{"formula": "(0001) V3N2 surface", "sg": "R-3c", "case": "film 9.4 angstroms in thickness", "xc": "PBEsol+DMFT", "largest lasting moment of a d shell in the paramagnet [μB]": 0.376, "largest instantaneous moment of a d shell [μB]": 1.806, "mass enhancement of the quasiparticles": 1.386}
{"formula": "HfZrCS", "sg": "P-3m1", "case": "Te on the S site, on 1 of 8 sublattice sites", "xc": "hybrid DFT (HSE06)", "substitution energy [eV]": 2.73}
{"formula": "La3NiAlS7", "sg": "P6_3", "case": "Li on the Ni site, on 1 of 4 sublattice sites", "xc": "DFT (r2SCAN)", "remark": "not the ground state", "net spin moment of the cell [μB]": 5, "largest spin moment on one atom [μB]": 1.339}
{"formula": "(001) zirconium dodecaboride surface", "sg": "Fm-3m", "case": "film 3.7 angstroms in thickness", "xc": "hybrid DFT (HSE06)", "remark": "doubtful: it includes the strain energy of another functional's geometry", "surface energy [J/m2]": 4.10}